## SrLaSn$_4$ (P2/m)
HSE results
remark: doubtful: it includes the strain energy of another functional's geometry
ΔE$_f$: -0.52 eV/atom

## Sn$_5$Se$_6$ (R$\bar{3}$m)
rev-vdW-DF2 results
ΔE$_f$: -0.43 eV/atom

## MgMnZn$_2$N (P4/mmm)
GGA-PBEsol results
remark: not the ground state
ΔE$_f$: 0.19 eV/atom

## magnesium orthosilicate (I$\bar{4}$2d)
DFT-LDA results
remark: doubtful: it includes the strain energy of another functional's geometry
ΔE$_f$: -3.07 eV/atom
observed: Mg2SiO4 (forsterite, Pnma): formation enthalpy -2178 kJ/mol (298 K)

## Y$_3$C$_2$ (R$\bar{3}$m)
MACE-MPA-0 (machine-learned potential) results
ΔE$_f$: -0.33 eV/atom

## Ti$_2$HfVN$_4$ (R3m)
RPA@r²SCAN results
remark: doubtful: it includes the strain energy of another functional's geometry
ΔE$_f$: -1.57 eV/atom

## Au$_2$SiTe$_3$ (Cm)
SevenNet-0 (machine-learned potential) results
ΔE$_f$: -0.08 eV/atom

## Nb$_4$W$_2$CoNi (R$\bar{3}$m)
MACE-MPA-0 (machine-learned potential) results
ΔE$_f$: 0.01 eV/atom

## NdAgIn3 (I4mm)
GGA-PBEsol results
ΔE$_f$: -0.33 eV/atom

## La$_6$GeBi$_2$ (Amm2)
GGA-PBEsol results
ΔE$_f$: -0.72 eV/atom

## CaMg5AlGa (C2/c)
r²SCAN+D3(BJ)-ATM results
ΔE$_f$: -0.12 eV/atom

## C$_5$H$_{12}$S$_4$ (I$\bar{4}$)
DFT-LDA results
remark: doubtful: it includes the strain energy of another functional's geometry
ΔE$_f$: -0.17 eV/atom